Simulation summary

Zr4AuC2Sb (P-6m2) / r2SCAN / heat of formation -0.83 eV/atom